| crystal | space group | case | method | remark | result |
|---|---|---|---|---|---|
| the gas-phase dissociation Rh(allyl)3 → Rh(allyl)2 + allyl | - | - | r2SCAN-D4//ωB97X-D3(BJ) | not checked against measurements | bond strength (BDE, 0 K) 1.90 eV |
| Ge DB with Ge_2O backbonding near the GeO2/Ge(001) interface | - | 0.9 Å into the Ge from interface 1, total charge 0, reaction: Ge• + H2 → Ge-H + H | RPBE | one path at one site in one model; the released atom ends up bonded, not free; not checked against measurements | forward barrier height 1.46 eV |
| the reaction CCHCH2CCCH2CHC* → CCHCH2CCCHCHC* + H* on Rh(211) | - | - | RPBE//rev-vdW-DF2 | - | intrinsic activation energy of the surface step, from the adsorbed reactant 0.56 eV |
| free-standing (111) slab of polar orthorhombic (Pca21) HfO2 with 5 cation layers | - | polar axis c, at +1.5% biaxial strain, with 1 × (OH⁻ added on the positive face and H⁺ added on the negative face) per 46 Å² cell | one-shot HSE06 on r2SCAN+rVV10 orbitals and geometries | not checked against measurements; sensitive to the arrangement of H | change in ionization potential relative to the bare film (from the bulk VBM, averaged over both surfaces) -0.65 eV |
| wurtzite GaN with 8.33% Sc on the cation sublattice | - | stress-free, one quasi-random Ga44Sc4N48 cell, lowest unconstrained path found for polarization reversal in 48 formula units | r²SCAN | not checked against measurements | polarisation switching barrier 103.1 meV per formula unit |
| 3L WSe2 (AbA/BcB/AbA) | - | sites lettered from the bottom, anions in capitals, doped by two symmetric gates, carriers at 300 K, atoms held fixed | r2SCAN+rVV10 | not checked against measurements; rough if the carriers fill a light pocket | E_F − E_VBM at a hole doping of 3×10¹³ cm⁻² -72 meV; E_F − E_VBM at a hole doping of 1×10¹³ cm⁻² -12 meV; E_F − E_VBM at a hole doping of 0.3×10¹³ cm⁻² 29 meV; E_F − E_CBM at an electron doping of 0.3×10¹³ cm⁻² -68 meV; E_F − E_CBM at an electron doping of 1×10¹³ cm⁻² -35 meV; E_F − E_CBM at an electron doping of 3×10¹³ cm⁻² -2 meV |
| O at an interstitial site in amorphous In-Ga-Zn oxide (In:Ga:Zn = 1:4:1 at. ratio) | - | at a site where it rests at charge 0 as a peroxide ion, with O bonded to Ga at 1.96 Å, In at 2.28 Å, and O bonded to Ga at 1.97 Å, Ga at 2.11 Å | DD-PBE0 | a learned potential made the glass; not checked against measurements, and a related check on crystals missed; one site in one model | transition level (2−/0) below E_c 1.51 eV; transition level (2−/0) above E_v 2.51 eV |
| O on B's site beside Cl on N's site in free-standing monolayer h-BN | - | - | HSE06 | the same atoms are lower as another defect; depends on the cell's size; a lower bound, as the guest's own compounds aren't counted; not checked against measurements | E_f (q = 0), B-rich, μ_O from O2 gas and μ_Cl from Cl2 gas 4.81 eV; E_f (q = 0), N-rich, μ_O from O2 gas and μ_Cl from Cl2 gas 4.81 eV |
| H interstitial near SiO2 on both polar faces of GaN | - | 4.8 Å into the GaN from interface 2, the N face, (000-1), of GaN against SiO2, bonded to 1 N at charge +1, bonded to 3 Ga at charge -1 | HISS | one site in one model; the same calculation in HSE06 missed its lab check | +1/-1 CTL relative to the GaN VBM 3.27 eV |
| amorphous multicomponent oxide with In, Ga and Zn cations in a mole ratio of 4:2:3 | - | O atom (neighbours Ga at 1.92 Å (which has 5 O), Zn at 2.01 Å (4 O), In at 2.15 Å (6 O); 2.89 Å from the defect) at an O vacancy (charge +1; the missing O was bonded to 1 In, 1 Ga and 1 Zn; nearest metals In at 1.5 Å, Zn at 2.1 Å, Zn at 2.8 Å, Ga at 3.2 Å and Ga at 3.4 Å) | r²SCAN | a learned potential made the glass; this form is never the stable one in HSE06 | s-orbital spin population in the atom's PAW sphere 0.006 electrons; n_p↑ − n_p↓ within the atomic PAW sphere 0.052 electrons |
| 4H-silicon carbide | P6_3mc, no. 186 | v_{Si}-H_{i} associate, 4H polytype, charge -1, C3v symmetry, local vibrational mode: the 2nd highest of 3, a bend or wag of H across its bond to C, 2-fold degenerate | HSE06 at r2SCAN's lattice | the ground state's spin is unsure | ν_harm 1041 cm-1 |
| zincblende aluminium phosphide | - | Co_{Al} defect | HSE06 | less sure for a partly filled d or f shell; this method missed its lab check | acceptor level (−/0) above E_v 0.53 eV; acceptor level (−/0) below E_c 1.76 eV |
| α-cristobalite SiO2(101) with 4.9 single silanols per nm² | - | band of the Si-O stretch of OH bonded to Si (mixed with the bend of OH bonded to Si; motion of the slab's own bonds; 4 modes per cell) at the reacting site before the step O-H* + RuCp2 → O-Ru(C5H5)* + CpH, 1.6 nm² cell | rev-vdW-DF2 | not checked against measurements | IR band intensity per simulation cell (electric field along the surface normal) 320 km/mol |
| Sn-substituted perovskite BaTiO3 (3 Sn on Ti sites per 8 formula units) | - | one quasi-random cell, stress-free | PBEsol | not checked against measurements | excess energy over a mechanical mixture of 0.625 perovskite BaTiO3 and 0.375 perovskite BaSnO3 -2.0 meV per formula unit |
| Ta2N | P-31m | Cl trapped at a vacancy of N, the lowest of the inequivalent N sites, Cl next to 6 Ta, including the vacancy's formation, Cl taken from HCl with release of H2, removed N referred to the pure element | r²SCAN | not checked against measurements | energy of solution ΔE_sol (ZPE not included) 7.16 eV; ZPE-corrected solution energy 7.18 eV |
| gas-phase DEA reaction ZrCl2Br2 + e⁻ → ZrClBr2 + Cl⁻ | - | - | CCSD(T)//ωB97X-D3(BJ) | not checked against measurements | thermodynamic threshold (T = 0 K) 1.35 eV |
| HfO2/SiO2 on (001) Si0.75Ge0.25 coherently strained to silicon | - | Si atom (bonded to 4 Si at 2.38 to 2.39 Å; 1.6 Å into the Si0.75Ge0.25 from the Si0.75Ge0.25/SiO2 interface at the channel's lower face) in a stack | HSE06 ΔSCF | atoms' shifts narrowly missed their lab check; one small model of the interface; the alloy is an ordered stand-in; the frozen core made Si's shifts 12% too large in test molecules | Si 2p CLS vs. mean BE inside Si0.75Ge0.25 -0.09 eV |
| dissociative attachment process e + RuO2I2 → I + RuO2I⁻ in the gas phase | - | - | ωB97M-V//ωB97X-D3(BJ) | not checked against measurements; unsure, as CCSD(T) disagrees | thermodynamic threshold (T = 0 K) -2.20 eV |
| dimer-reconstructed Si(100)-(2×1) surface with each dimer atom capped by one H | - | etch step (*Ge)2(*SiH)SiF + HF(g) + H2O(g) → (*Ge)(*SiH)SiF2 + *GeH + H2O(g) (HF breaking the Si-Ge back bond, with H2O as the proton's relay; Ge in place of two of the site's Si neighbours), 1.18 nm² cell | RPBE//r2SCAN+rVV10 | r2SCAN+rVV10 missed its lab check on barriers; a higher saddle may lie on the way; the saddle covers only a later part of the step | reaction barrier with respect to the adsorbed reactant 1.13 eV; transition state energy with respect to the separated reactants 1.09 eV |
| surface step cyclo[CH2CH2CH2CH2CH]* → cyclo[CH2CH2CH2CHCH]* + H* on the Si-terminated C54-TiSi2(111) surface | - | - | RPBE//rev-vdW-DF2 | not checked against measurements | reaction energy relative to isolated adsorbed species, without coadsorbate interactions 0.69 eV |
| bixbyite indium(III) oxide | Ia-3, no. 206 | F_{i}-H_{i} associate, charge +1, spin 1/2, about C1 symmetry, nucleus: In with 6 O at 2.10 to 2.22 Å, 2.22 Å from the atom with the most spin | r2SCAN on HSE06 geometries | the defect's images may have set the spin's place; the isotropic part lacks core polarization | ¹¹⁵In isotropic hyperfine constant -217 MHz; ¹¹⁵In dipolar hyperfine coupling T (A∥ = A_iso + 2T) 4.51 MHz |
| gas-phase dissociation ScH(vinyl)2⁻ (rearranged) → ScH(vinyl)⁻ + C2H3 | - | - | ωB97M-V//ωB97X-D3(BJ) | not checked against measurements; spin-contaminated | E_diss at 0 K 3.46 eV |
| AlN (wurtzite), Ca content 8.33% and Hf content 8.33% of cation sites | - | stress-free, one quasi-random Al40Ca4Hf4N48 cell | r²SCAN | the same calculation in r2SCAN+rVV10 missed its lab check | electromechanical coupling coefficient k_t² 9.0 % |
| gas-phase dissociative ionization e⁻ + SiH2(SiMe3) → SiH(SiMe3) + H⁺ + 2 e⁻ | - | - | CCSD(T)//ωB97X-D3(BJ) | not checked against measurements | thermodynamic threshold (T = 0 K) 16.71 eV |
| O vacancy capturing one H in amorphous In-Ga-O (In:Ga = 1:2) | - | mean over sites | HISS | a learned potential made the glass; not checked against measurements; leaves out levels buried in the valence band, so may be too shallow; some of its traps are shallow in r2SCAN, and may ionise in a larger cell | filled KS defect level referenced to the conduction-band minimum, charge -1 -1.75 eV |
| amorphous In-Zn oxide (In:Zn = 1:1) | - | In atom (bonded to 6 O; 2.34 Å from the defect) at interstitial H (charge +1; as a hydroxyl; nearest metals In at 2.3 Å, Zn at 2.5 Å, In at 2.6 Å, In at 2.6 Å and In at 2.9 Å) | LAK on r2SCAN geometries | such values missed their lab check, which had only other elements; a learned potential made the glass | quadrupole coupling constant C_Q of ¹¹⁵In -105 MHz |
| the gas-phase dissociative ionization e⁻ + GaFI → GaF⁺ + I + 2 e⁻ | - | - | B2GP-PLYP-D3(BJ)//ωB97X-D3(BJ) | not checked against measurements | thermodynamic threshold (T = 0 K) 11.32 eV |
| amorphous In-Ga-Zn oxide (In:Ga:Zn = 1:1:2) | - | Ga atom (bonded to 4 O; 3.93 Å from the defect) at interstitial H (charge +1; as a hydroxyl; nearest metals In at 2.5 Å, Zn at 2.5 Å, Zn at 2.5 Å, Ga at 2.9 Å and In at 3.2 Å) | r²SCAN | not checked against measurements; a learned potential made the glass; without the cell's charged background, about 0.2 eV higher per unit of positive charge; with the core hole its sign may differ | Ga 1s binding energy shift in the initial-state approximation, relative to the Ga mean in the pristine film 0.38 eV; initial-state Ga 1s core-level binding energy shift relative to the same atom in the defect-free structure 0.09 eV |
| amorphous InGaZnO4 | - | O atom (bonded to 1 In and 2 Ga; to 1 In, 2 Ga and 1 Zn without the defect; 3.18 Å from the defect) at an O vacancy (charge +2; the missing O was bonded to 2 In, 1 Ga and 1 Zn; nearest metals Ga at 2.1 Å, In at 2.4 Å, Zn at 2.6 Å, In at 2.8 Å and Zn at 3.2 Å) | r²SCAN | such values missed their lab check; a learned potential made the glass; includes a lasting rearrangement of the glass | oxygen-17 quadrupolar coupling C_Q 3.97 MHz; electric-field-gradient (EFG) asymmetry η 0.79 |
| wurtzite beryllia | P6_3mc, no. 186 | Mg_{Be} defect, neutral, 1e20 defects/cm³ | PBEsol (partly with r2SCAN force constants) + T-matrix and Boltzmann transport | the same calculation in r2SCAN missed its lab check | mean phonon-defect scattering rate at 3 THz (force-constant perturbation only) 0.66 ns⁻¹; mean phonon-defect scattering rate at 4 THz (force-constant perturbation only) 2.6 ns⁻¹; mean phonon-defect scattering rate at 6 THz (force-constant perturbation only) 26 ns⁻¹; mean phonon-defect scattering rate at 8 THz (force-constant perturbation only) 130 ns⁻¹; mean phonon-defect scattering rate at 12 THz (force-constant perturbation only) 60 ns⁻¹; mean phonon-defect scattering rate at 16 THz (force-constant perturbation only) 31 ns⁻¹ |
| amorphous multicomponent oxide with In, Ga and Zn cations in a mole ratio of 3:1:1 | - | Ga atom (bonded to 4 O at 1.84 to 1.88 Å), defect-free, quenched sample 3 | r²SCAN | such values missed their lab check; a learned potential made the glass | C_Q (e²qQ/h) of ⁷¹Ga -17.5 MHz; electric-field-gradient (EFG) asymmetry η 0.65 |
| elementary step CH3CNCH3* + * → CH3NCCH2* + H* on Ru(10-11) | - | - | RPBE//rev-vdW-DF2 | not checked against measurements | reaction energy relative to isolated adsorbed species, without coadsorbate interactions -0.13 eV |